First-principles data

We ran PBEsol on NbTaMo$_{4}$ intermetallic (Cmmm, no. 65) and found that its aggregate compressional wave velocity V$_{P}$ is 5.940 km/s, its transverse acoustic velocity v$_{T}$ in polycrystalline form is 3.120 km/s and its Debye temperature (elastic) is 412.2 K.

When ruthenium zirconium germanide (Ru$_{4}$Zr$_{3}$Ge) (Im$\bar{3}$m, no. 229) is calculated with HSEsol, the aggregate compressional wave velocity V$_{P}$ is 6.148 km/s, the transverse acoustic velocity v$_{T}$ in polycrystalline form is 3.378 km/s and the Debye temperature (elastic) is 447.9 K.

When Sc3Ir3Rh3AlGa2 (Imm2) is calculated with PBEsol, the aggregate compressional wave velocity V$_{P}$ is 5.396 km/s, the transverse acoustic velocity v$_{T}$ in polycrystalline form is 2.931 km/s and the Debye temperature (elastic) is 397.7 K.

When In$_{4}$BAsP$_{2}$Sb$_{2}$ (Cm, no. 8) is calculated with PET-MAD-S 1.6+D3(BJ) (machine-learned potential), the aggregate compressional wave velocity V$_{P}$ is 4.370 km/s, the transverse acoustic velocity v$_{T}$ in polycrystalline form is 2.393 km/s and the Debye temperature (elastic) is 269.5 K.

We ran PBEsol on Nb$_{3}$TiCN$_{3}$ (Pm$\bar{3}$m, no. 221) and found that its aggregate compressional wave velocity V$_{P}$ is 8.577 km/s, its transverse acoustic velocity v$_{T}$ in polycrystalline form is 4.837 km/s and its Debye temperature (elastic) is 734.3 K.

When La2Co3Ni (R-3m) is calculated with r2SCAN (remark: doubtful: it relaxed to a cell whose proportions differ from the given one's by over 8%), the aggregate compressional wave velocity V$_{P}$ is 3.869 km/s, the transverse acoustic velocity v$_{T}$ in polycrystalline form is 1.883 km/s and the Debye temperature (elastic) is 245.5 K.

When Ti$_{3}$ZnCu$_{2}$Ga$_{6}$ intermetallic (C2/m, no. 12) is calculated with PBEsol, the aggregate compressional wave velocity V$_{P}$ is 5.634 km/s, the transverse acoustic velocity v$_{T}$ in polycrystalline form is 3.280 km/s and the Debye temperature (elastic) is 447.2 K.

We ran PBEsol on HfAlScMgN$_{4}$ (P2/m, no. 10) and found that its aggregate compressional wave velocity V$_{P}$ is 7.878 km/s, its transverse acoustic velocity v$_{T}$ in polycrystalline form is 4.721 km/s and its Debye temperature (elastic) is 713.8 K.

We ran PET-OMAD-S (machine-learned potential) on AgCuAl$_{6}$ intermetallic (Fm$\bar{3}$m, no. 225) and found that its aggregate compressional wave velocity V$_{P}$ is 5.634 km/s, its transverse acoustic velocity v$_{T}$ in polycrystalline form is 2.788 km/s and its Debye temperature (elastic) is 374.9 K.

We ran PBEsol on CaAgSb (F-43m) and found that its aggregate compressional wave velocity V$_{P}$ is 4.018 km/s, its transverse acoustic velocity v$_{T}$ in polycrystalline form is 2.204 km/s and its Debye temperature (elastic) is 249.3 K.

When ZrNiCu$_{4}$ intermetallic (F$\bar{4}$3m, no. 216) is calculated with PET-OMat-S (machine-learned potential), the aggregate compressional wave velocity V$_{P}$ is 4.971 km/s, the transverse acoustic velocity v$_{T}$ in polycrystalline form is 2.455 km/s and the Debye temperature (elastic) is 346.5 K.

We ran PET-OMat-S (machine-learned potential) on VMnFeSn intermetallic (F$\bar{4}$3m, no. 216) and found that its aggregate compressional wave velocity V$_{P}$ is 6.043 km/s, its transverse acoustic velocity v$_{T}$ in polycrystalline form is 3.204 km/s and its Debye temperature (elastic) is 449.8 K.

When monoclinic Hg6SSeTe4 (C2) is calculated with PBEsol, the aggregate compressional wave velocity V$_{P}$ is 2.182 km/s, the transverse acoustic velocity v$_{T}$ in polycrystalline form is 1.210 km/s and the Debye temperature (elastic) is 131.7 K.

When Sn$_{6}$Si$_{5}$Ge (Cm, no. 8) is calculated with HSE06, the aggregate compressional wave velocity V$_{P}$ is 5.049 km/s, the transverse acoustic velocity v$_{T}$ in polycrystalline form is 2.999 km/s and the Debye temperature (elastic) is 328.9 K.

When SrMgInAl$_{2}$ intermetallic (Imm2, no. 44) is calculated with PBEsol, the aggregate compressional wave velocity V$_{P}$ is 4.942 km/s, the transverse acoustic velocity v$_{T}$ in polycrystalline form is 2.979 km/s and the Debye temperature (elastic) is 338.6 K.

When LaPdNi$_{4}$ intermetallic (Cmmm, no. 65) is calculated with PBEsol, the aggregate compressional wave velocity V$_{P}$ is 5.094 km/s, the transverse acoustic velocity v$_{T}$ in polycrystalline form is 2.648 km/s and the Debye temperature (elastic) is 361.7 K.

We ran MACE-MPA-0 (machine-learned potential) on CaLaAuCu intermetallic (F$\bar{4}$3m, no. 216) and found that its aggregate compressional wave velocity V$_{P}$ is 3.248 km/s, its transverse acoustic velocity v$_{T}$ in polycrystalline form is 1.662 km/s and its Debye temperature (elastic) is 189.8 K.

When SnSi$_{5}$Ge$_{4}$ (Imm2, no. 44) is calculated with PBEsol, the aggregate compressional wave velocity V$_{P}$ is 5.961 km/s, the transverse acoustic velocity v$_{T}$ in polycrystalline form is 3.570 km/s and the Debye temperature (elastic) is 417.7 K.

When Zr$_{3}$Y$_{3}$SbAs$_{5}$ (Cm, no. 8) is calculated with PBEsol, the aggregate compressional wave velocity V$_{P}$ is 5.183 km/s, the transverse acoustic velocity v$_{T}$ in polycrystalline form is 2.928 km/s and the Debye temperature (elastic) is 344.8 K.

We ran PBEsol on NbCu intermetallic (Cmcm, no. 63) and found that its aggregate compressional wave velocity V$_{P}$ is 5.208 km/s, its transverse acoustic velocity v$_{T}$ in polycrystalline form is 2.287 km/s and its Debye temperature (elastic) is 315.1 K.

We ran MACE-MPA-0 (machine-learned potential) on hafnium zirconium nitride (Hf$_{3}$ZrN) (Pm$\bar{3}$m, no. 221) and found that its aggregate compressional wave velocity V$_{P}$ is 4.365 km/s, its transverse acoustic velocity v$_{T}$ in polycrystalline form is 2.252 km/s and its Debye temperature (elastic) is 285.2 K.

We ran MACE-MPA-0 (machine-learned potential) on WMoPtAl intermetallic (F$\bar{4}$3m, no. 216) and found that its aggregate compressional wave velocity V$_{P}$ is 4.918 km/s, its transverse acoustic velocity v$_{T}$ in polycrystalline form is 1.712 km/s and its Debye temperature (elastic) is 235.6 K.

We ran PET-OMat-S (machine-learned potential) on NiIn$_{4}$ intermetallic (Pm$\bar{3}$m, no. 221) and found that its aggregate compressional wave velocity V$_{P}$ is 3.220 km/s, its transverse acoustic velocity v$_{T}$ in polycrystalline form is 1.549 km/s and its Debye temperature (elastic) is 176.9 K.

When magnesium platinum carbide (Mg$_{2}$Pt$_{6}$C) (Fm$\bar{3}$m, no. 225) is calculated with PET-MAD-S 1.6 (machine-learned potential), the aggregate compressional wave velocity V$_{P}$ is 3.906 km/s, the transverse acoustic velocity v$_{T}$ in polycrystalline form is 1.861 km/s and the Debye temperature (elastic) is 254.2 K.

When TiV$_{2}$Mo$_{9}$ intermetallic (Immm, no. 71) is calculated with PBEsol, the aggregate compressional wave velocity V$_{P}$ is 6.409 km/s, the transverse acoustic velocity v$_{T}$ in polycrystalline form is 3.255 km/s and the Debye temperature (elastic) is 441.7 K.

When Cu$_{3}$AsSe$_{3}$S (R3m, no. 160) is calculated with PBEsol, the aggregate compressional wave velocity V$_{P}$ is 4.345 km/s, the transverse acoustic velocity v$_{T}$ in polycrystalline form is 1.972 km/s and the Debye temperature (elastic) is 243.1 K.

We ran PBEsol on cobalt rhodium arsenide (CoRhAs$_{2}$) (Pmn2$_{1}$, no. 31) and found that its aggregate compressional wave velocity V$_{P}$ is 5.454 km/s, its transverse acoustic velocity v$_{T}$ in polycrystalline form is 2.801 km/s and its Debye temperature (elastic) is 385.9 K.

We ran PBEsol on Mg2SiGePSb3 (P1) and found that its aggregate compressional wave velocity V$_{P}$ is 4.344 km/s, its transverse acoustic velocity v$_{T}$ in polycrystalline form is 2.236 km/s and its Debye temperature (elastic) is 246.0 K.

When AlIn3P4 (Cm) is calculated with r2SCAN, the aggregate compressional wave velocity V$_{P}$ is 5.393 km/s, the transverse acoustic velocity v$_{T}$ in polycrystalline form is 2.978 km/s and the Debye temperature (elastic) is 341.1 K.

When InSnCu$_{4}$ intermetallic (F$\bar{4}$3m, no. 216) is calculated with MACE-MPA-0 (machine-learned potential), the aggregate compressional wave velocity V$_{P}$ is 3.758 km/s, the transverse acoustic velocity v$_{T}$ in polycrystalline form is 1.811 km/s and the Debye temperature (elastic) is 242.3 K.

When hafnium zirconium carbide (Hf$_{3}$Zr$_{3}$C) (P1, no. 1) is calculated with PBEsol, the aggregate compressional wave velocity V$_{P}$ is 4.484 km/s, the transverse acoustic velocity v$_{T}$ in polycrystalline form is 2.477 km/s and the Debye temperature (elastic) is 302.8 K.

When PdIn intermetallic (R$\bar{3}$m, no. 166) is calculated with PET-OMAD-S (machine-learned potential), the aggregate compressional wave velocity V$_{P}$ is 4.029 km/s, the transverse acoustic velocity v$_{T}$ in polycrystalline form is 1.825 km/s and the Debye temperature (elastic) is 237.6 K.